Task: estimate the r2SCAN ΔSCF on r2SCAN+rVV10 geometries result for a surface Ti atom (bonded to 3 O and H, and to Cl of the adsorbate; 0.6 Å above the adsorbate-free surface's top heavy atom) beside intact adsorbed TaCl5 on O-terminated TiN(111) (1 ML of O on the sites of the next N layer, with H on one third of the O atoms) (coverage 1.08 per nm²) (remark: its lab check passed, but had no case like this; an idealized termination; a bond of the surface opens).
Answer: EB(Ti 2p3/2) − EB(substrate Ti 2p3/2) 1.15 eV, Ti 2p3/2 core-level shift excluding final-state screening, relative to the same line of the substrate 1.28 eV and relaxation contribution to the Ti 2p3/2 chemical shift with respect to the substrate peak -0.13 eV